First-principles data

Task: estimate the r2SCAN+rVV10 with HSE06 band edges result for C49 ZrSi2(010)/tetragonal TlInTe2(110), coincidence cell 2 (remark: this method failed a lab check: a barrier's change between two metals on one substrate).
Answer: electron barrier 0.127 eV and hole barrier 0.786 eV

Task: estimate the r2SCAN with HSE06 band edges result for the Sc3Si5–CdTe(001) interface (remark: this method failed a lab check: a barrier's change between two contacts on one III–V crystal; this method failed a lab check: a barrier's change between two nitrides or other such compounds on Si or Ge).
Answer: electron barrier 0.235 eV and hole barrier 1.01 eV

Q: What does r2SCAN+rVV10 with HSE06 band edges give for cubic NiAl(110)/orthorhombic MoO3(100) (remark: this method failed a lab check: a barrier's change between two metals on one substrate)?
A: The electron barrier is 0.141 eV and the hole barrier is 3.06 eV.

Task: estimate the r2SCAN+rVV10 with HSE06 band edges result for R-3m Sb(0001) on I41/amd ThSiO4(100) (remark: this method failed a lab check: a barrier's change between two metals on one substrate).
Answer: electron barrier 2.62 eV and hole barrier 4.18 eV

Task: estimate the r2SCAN+rVV10 with HSE06 band edges result for face-centered cubic Pd(100)/tetragonal Cu2ZnGeSe4(001) (remark: this method failed a lab check: a barrier's change between two metals on one substrate).
Answer: electron barrier 0.174 eV and hole barrier 0.621 eV

Task: estimate the r2SCAN+rVV10 with HSE06 band edges result for Fm-3m Ag(100) on Cmcm SnSe(010) (remark: this method failed a lab check: a barrier's change between two metals on one substrate).
Answer: electron barrier 0.0979 eV and hole barrier 0.392 eV

Task: estimate the r2SCAN+rVV10 with HSE06 band edges result for bct In(101)/rhombohedral MoS2(0001) (remark: this method failed a lab check: a barrier's change between two metals on one substrate).
Answer: electron barrier 0.364 eV and hole barrier 1.05 eV

Task: estimate the r2SCAN+rVV10 with HSE06 band edges result for Cd(0001) on ZrSiO4(101) (zircon structure).
Answer: electron barrier 2.54 eV

Task: estimate the r2SCAN+rVV10 with HSE06 band edges result for Fm-3m ThP(100) on Immm Na2PtO2(001), fit 2 (remark: this method failed a lab check: a barrier's change between two metals on one substrate).
Answer: electron barrier 1.04 eV and hole barrier 2.14 eV

Task: estimate the r2SCAN+rVV10 with HSE06 band edges result for hexagonal ZrNi3(10-11)/rhombohedral B6As(01-12) (remark: this method failed a lab check: a barrier's change between two metals on one substrate).
Answer: electron barrier 1.47 eV and hole barrier 1.92 eV

Task: estimate the r2SCAN+rVV10 with HSE06 band edges result for hexagonal V2AlC(0001)/rhombohedral CaMgC2O6(21-34) (remark: this method failed a lab check: a barrier's change between two metals on one substrate).
Answer: electron barrier 2.56 eV and hole barrier 4.64 eV

Task: estimate the r2SCAN+rVV10 with HSE06 band edges result for rhombohedral Zr3O(0001)/tetragonal CdAs2(110) (remark: this method failed a lab check: a barrier's change between two metals on one substrate).
Answer: electron barrier 0.0558 eV and hole barrier 0.854 eV

Task: estimate the r2SCAN+rVV10 with HSE06 band edges result for Pnnm Pd2B(010) on Pnma YF3(010), fit 2 (remark: this method failed a lab check: a barrier's change between two metals on one substrate).
Answer: electron barrier 3.70 eV and hole barrier 6.62 eV

Q: What does r2SCAN+rVV10 with HSE06 band edges give for orthorhombic TiGe2(010)/trigonal AlPO4(0001) (remark: this method failed a lab check: a barrier's change between two metals on one substrate)?
A: The electron barrier is 3.47 eV and the hole barrier is 4.37 eV.

Task: estimate the r2SCAN+rVV10 with HSE06 band edges result for ML GaTe supported on PdTe2 (remark: this method failed a lab check: a barrier's change between two contacts, against spectra).
Answer: electron barrier 1.07 eV and hole barrier 1.05 eV

Q: What does r2SCAN+rVV10 with HSE06 band edges give for Fm-3m CoSi2(110) on F-43m TiPtGe(110) (remark: this method failed a lab check: a barrier's change between two metals on one substrate)?
A: The electron barrier is 0.897 eV and the hole barrier is 0.607 eV.

Q: What does r2SCAN+rVV10 with HSE06 band edges give for RuAl(110)/HfO2(001) (tetragonal zirconia structure)?
A: The electron barrier is 1.87 eV.

Task: estimate the r2SCAN+rVV10 with HSE06 band edges result for cubic NdSe(100)/hexagonal SrAgP(10-10) (remark: this method failed a lab check: a barrier's change between two metals on one substrate; 4f levels left out).
Answer: electron barrier 0.275 eV and hole barrier 0.668 eV

Task: estimate the r2SCAN+rVV10 with HSE06 band edges result for Fm-3m CoSi2(111) on Cm ScAl3N4(010) [wurtzite (11-20)] (remark: this method failed a lab check: a barrier's change between two metals on one substrate).
Answer: electron barrier 1.87 eV and hole barrier 3.17 eV

Q: What does r2SCAN+rVV10 with HSE06 band edges give for cubic HfN(100)/rhombohedral NaTlO2(10-11) (remark: this method failed a lab check: a barrier's change between two metals on one substrate)?
A: The electron barrier is -0.0235 eV and the hole barrier is 1.85 eV.

Q: What does r2SCAN+rVV10 with HSE06 band edges give for K(110) on YOF(0001) (rhombohedral oxyfluoride structure)?
A: The electron barrier is 1.01 eV.

Task: estimate the r2SCAN+rVV10 with HSE06 band edges result for cubic RuAl(110)/β-SiB3(010) (remark: this method failed a lab check: a barrier's change between two metals on one substrate).
Answer: electron barrier 0.0418 eV and hole barrier 2.15 eV

Q: What does r2SCAN+rVV10 with HSE06 band edges give for body-centered cubic Ta(110)/cubic Bi4Si3O12(110) (remark: this method failed a lab check: a barrier's change between two metals on one substrate)?
A: The electron barrier is 1.50 eV and the hole barrier is 3.34 eV.

Task: estimate the r2SCAN+rVV10 with HSE06 band edges result for trigonal SiTe2(0001)/monoclinic BiVO4(110) (remark: this method failed a lab check: a barrier's change between two metals on one substrate).
Answer: electron barrier 1.63 eV and hole barrier 1.51 eV

Task: estimate the r2SCAN+rVV10 with HSE06 band edges result for hexagonal Re(0001)/rhombohedral Al2O3(0001) (remark: this method failed a lab check: a barrier's change between two metals on one substrate).
Answer: electron barrier 3.77 eV and hole barrier 4.43 eV

Task: estimate the r2SCAN+rVV10 with HSE06 band edges result for P6/mmm TaB2(10-12) on P42/mnm FeGa3(001) (remark: this method failed a lab check: a barrier's change between two metals on one substrate).
Answer: electron barrier 0.576 eV and hole barrier 0.345 eV

Task: estimate the r2SCAN+rVV10 with HSE06 band edges result for hexagonal Cr2AlC(0001)/hexagonal CaIn2P2(0001) (remark: this method failed a lab check: a barrier's change between two metals on one substrate).
Answer: electron barrier 1.29 eV and hole barrier -0.147 eV

Q: What does r2SCAN+rVV10 with HSE06 band edges give for CuAu-I-type MnPt(001)/cubic InP(100), coincidence cell 2 (remark: this method failed a lab check: a barrier's change between two metals on one substrate)?
A: The electron barrier is 0.590 eV and the hole barrier is 0.792 eV.

Q: What does r2SCAN+rVV10 with HSE06 band edges give for face-centered cubic Au(110)/orthorhombic Al2TiO5(010) (remark: this method failed a lab check: a barrier's change between two metals on one substrate)?
A: The electron barrier is 0.788 eV and the hole barrier is 3.93 eV.

Q: What does r2SCAN+rVV10 with HSE06 band edges give for cubic LaPd3(110)/γ-Sr2GeSe4(010) (remark: this method failed a lab check: a barrier's change between two metals on one substrate)?
A: The electron barrier is 1.01 eV and the hole barrier is 1.63 eV.

Task: estimate the r2SCAN+rVV10 with HSE06 band edges result for cubic TiRu(110)/tetragonal AlInAs2(100) [zincblende (110)] (remark: this method failed a lab check: a barrier's change between two metals on one substrate).
Answer: electron barrier 0.264 eV and hole barrier 1.13 eV

Task: estimate the r2SCAN with HSE06 band edges result for the Cr–SiGe(110) interface.
Answer: electron barrier 0.371 eV and hole barrier 0.663 eV